DFT-r2SCAN predicts that spinel Rh₂CdO₄ (temperature: 300 K) has a phonon frequency below which 50% of the heat is carried for a grain size of 100 nm of 125 cm^-1 and a phonon frequency below which 90% of the heat is carried for a grain size of 100 nm of 264 cm^-1.
DFT-r2SCAN gives BaNdGaO4 [P212121] (at 300 K) a phonon frequency below which 50% of the heat is carried for a grain size of 100 nm of 54 cm^-1 and a phonon frequency below which 90% of the heat is carried for a grain size of 100 nm of 187 cm^-1.
r2SCAN+U gives VGa₂O₄ [Imma] (temperature: 600 K) a phonon frequency below which 50% of the heat is carried for a grain size of 100 nm of 102 cm^-1 and a phonon frequency below which 90% of the heat is carried for a grain size of 100 nm of 254 cm^-1.
r2SCAN+U predicts that olivine FeMgSiO₄ (temperature: 600 K) has a phonon frequency below which 50% of the heat is carried for a grain size of 100 nm of 106 cm^-1 and a phonon frequency below which 90% of the heat is carried for a grain size of 100 nm of 339 cm^-1.
DFT-r2SCAN predicts that Pb2UTeO8 [P21/c] (at 600 K) has a phonon frequency below which 50% of the heat is carried for a grain size of 100 nm of 48 cm^-1 and a phonon frequency below which 90% of the heat is carried for a grain size of 100 nm of 418 cm^-1.
r2SCAN+rVV10 gives Ba₈Te₄Se₃S [R3̄m] (temperature: 300 K) a phonon frequency below which 50% of the heat is carried for a grain size of 100 nm of 47 cm^-1 and a phonon frequency below which 90% of the heat is carried for a grain size of 100 nm of 86 cm^-1.
DFT-r2SCAN predicts that ZnSiF₆ [R3̄] (temperature: 600 K) has a phonon frequency below which 50% of the heat is carried for a grain size of 100 nm of 71 cm^-1 and a phonon frequency below which 90% of the heat is carried for a grain size of 100 nm of 504 cm^-1.
DFT-r2SCAN predicts that La₄O₄Se₃ [Amm2] (temperature: 600 K) has a phonon frequency below which 50% of the heat is carried for a grain size of 100 nm of 64 cm^-1 and a phonon frequency below which 90% of the heat is carried for a grain size of 100 nm of 326 cm^-1.
r2SCAN+rVV10 predicts that ordered Hg₀.₅Cd₀.₅S [Pna2₁] (temperature: 300 K) has a phonon frequency below which 50% of the heat is carried for a grain size of 100 nm of 46 cm^-1 and a phonon frequency below which 90% of the heat is carried for a grain size of 100 nm of 106 cm^-1.
r2SCAN+U predicts that TiVO3 [R-3] (at 600 K) has a phonon frequency below which 50% of the heat is carried for a grain size of 100 nm of 118 cm^-1 and a phonon frequency below which 90% of the heat is carried for a grain size of 100 nm of 274 cm^-1.
DFT-r2SCAN predicts that IrSm₂K₂O₇ [R3̄c] (temperature: 300 K) has a phonon frequency below which 50% of the heat is carried for a grain size of 100 nm of 53 cm^-1 and a phonon frequency below which 90% of the heat is carried for a grain size of 100 nm of 142 cm^-1.
DFT-r2SCAN gives CuRhO2 [P63/mmc] (at 600 K) a phonon frequency below which 50% of the heat is carried for a grain size of 100 nm of 156 cm^-1 and a phonon frequency below which 90% of the heat is carried for a grain size of 100 nm of 259 cm^-1.
DFT-r2SCAN predicts that RuGaCa₂O₆ [P2₁/c] (temperature: 300 K) has a phonon frequency below which 50% of the heat is carried for a grain size of 100 nm of 102 cm^-1 and a phonon frequency below which 90% of the heat is carried for a grain size of 100 nm of 233 cm^-1.
DFT-r2SCAN gives MgO [R3̄m] (temperature: 300 K) a phonon frequency below which 50% of the heat is carried for a grain size of 100 nm of 250 cm^-1 and a phonon frequency below which 90% of the heat is carried for a grain size of 100 nm of 402 cm^-1.
DFT-r2SCAN predicts that Ba₂PN₃ [P1̄] (temperature: 300 K) has a phonon frequency below which 50% of the heat is carried for a grain size of 100 nm of 58 cm^-1 and a phonon frequency below which 90% of the heat is carried for a grain size of 100 nm of 373 cm^-1.
r2SCAN+rVV10 gives ZrAg₂Cs₂Te₄ [C222] (temperature: 300 K) a phonon frequency below which 50% of the heat is carried for a grain size of 100 nm of 27 cm^-1 and a phonon frequency below which 90% of the heat is carried for a grain size of 100 nm of 60 cm^-1.
DFT-r2SCAN predicts that PtCa₂N₂ [I4/mmm] (temperature: 300 K) has a phonon frequency below which 50% of the heat is carried for a grain size of 100 nm of 80 cm^-1 and a phonon frequency below which 90% of the heat is carried for a grain size of 100 nm of 226 cm^-1.
DFT-r2SCAN predicts that InCa₃P₃ [Pnma] (temperature: 300 K) has a phonon frequency below which 50% of the heat is carried for a grain size of 100 nm of 60 cm^-1 and a phonon frequency below which 90% of the heat is carried for a grain size of 100 nm of 167 cm^-1.
r2SCAN+rVV10 predicts that Bi₂Mn₂Ba [I4/mmm] (temperature: 300 K) has a phonon frequency below which 50% of the heat is carried for a grain size of 100 nm of 45 cm^-1 and a phonon frequency below which 90% of the heat is carried for a grain size of 100 nm of 96 cm^-1.
DFT-r2SCAN gives SrPtB₂O₆ [R3̄] (temperature: 600 K) a phonon frequency below which 50% of the heat is carried for a grain size of 100 nm of 80 cm^-1 and a phonon frequency below which 90% of the heat is carried for a grain size of 100 nm of 186 cm^-1.
DFT-r2SCAN gives CdSiAsP [I212121] (at 300 K) a phonon frequency below which 50% of the heat is carried for a grain size of 100 nm of 51 cm^-1 and a phonon frequency below which 90% of the heat is carried for a grain size of 100 nm of 172 cm^-1.
r2SCAN+rVV10 predicts that BiNaCs₂ [P6₃/mmc] (temperature: 300 K) has a phonon frequency below which 50% of the heat is carried for a grain size of 100 nm of 29 cm^-1 and a phonon frequency below which 90% of the heat is carried for a grain size of 100 nm of 55 cm^-1.
r2SCAN+U gives MnLiKO₂ [C2/m] (temperature: 300 K) a phonon frequency below which 50% of the heat is carried for a grain size of 100 nm of 84 cm^-1 and a phonon frequency below which 90% of the heat is carried for a grain size of 100 nm of 269 cm^-1.
DFT-r2SCAN gives Li2Ti3O7 [P21/m] (at 300 K) a phonon frequency below which 50% of the heat is carried for a grain size of 100 nm of 94 cm^-1 and a phonon frequency below which 90% of the heat is carried for a grain size of 100 nm of 339 cm^-1.
r2SCAN+rVV10 gives NdPdBi [F-43m] (at 300 K) a phonon frequency below which 50% of the heat is carried for a grain size of 100 nm of 63 cm^-1 and a phonon frequency below which 90% of the heat is carried for a grain size of 100 nm of 106 cm^-1.
r2SCAN+U predicts that MnNiMg₁₄O₁₆ [P4/mmm] (temperature: 300 K) has a phonon frequency below which 50% of the heat is carried for a grain size of 100 nm of 165 cm^-1 and a phonon frequency below which 90% of the heat is carried for a grain size of 100 nm of 372 cm^-1.
DFT-r2SCAN gives Be2Ge2As3P [C2] (at 600 K) a phonon frequency below which 50% of the heat is carried for a grain size of 100 nm of 83 cm^-1 and a phonon frequency below which 90% of the heat is carried for a grain size of 100 nm of 149 cm^-1.
DFT-r2SCAN predicts that Ir₂CaSr₃O₉ [P2₁/c] (temperature: 600 K) has a phonon frequency below which 50% of the heat is carried for a grain size of 100 nm of 49 cm^-1 and a phonon frequency below which 90% of the heat is carried for a grain size of 100 nm of 115 cm^-1.
r2SCAN+rVV10 gives Ba2CaP2 [P21/c] (at 300 K) a phonon frequency below which 50% of the heat is carried for a grain size of 100 nm of 37 cm^-1 and a phonon frequency below which 90% of the heat is carried for a grain size of 100 nm of 194 cm^-1.
r2SCAN+rVV10 gives Sn₂Cd₂Sb₃As [C2] (temperature: 300 K) a phonon frequency below which 50% of the heat is carried for a grain size of 100 nm of 39 cm^-1 and a phonon frequency below which 90% of the heat is carried for a grain size of 100 nm of 94 cm^-1.
DFT-r2SCAN predicts that ZnIrTaO6 [P42nm] (at 300 K) has a phonon frequency below which 50% of the heat is carried for a grain size of 100 nm of 74 cm^-1 and a phonon frequency below which 90% of the heat is carried for a grain size of 100 nm of 215 cm^-1.
r2SCAN+U predicts that FeGeO₃ clinopyroxene (temperature: 300 K) has a phonon frequency below which 50% of the heat is carried for a grain size of 100 nm of 84 cm^-1 and a phonon frequency below which 90% of the heat is carried for a grain size of 100 nm of 221 cm^-1.